{"compound": "CuV₄Te₄", "space_group": "I4/m, #87", "method": "PBEsol", "atomic volume [A^3/atom]": 20.1}
{"compound": "NaCo₄Se₄", "space_group": "Cmmm, #65", "method": "r2SCAN", "atomic volume [A^3/atom]": 21.1}
{"compound": "Ba₃Pb₄Te₅Se₂", "space_group": "R3m, #160", "method": "r2SCAN+rVV10", "atomic volume [A^3/atom]": 36.0}
{"compound": "SrCr2S4", "space_group": "Imma", "method": "r2SCAN", "atomic volume [A^3/atom]": 20.9}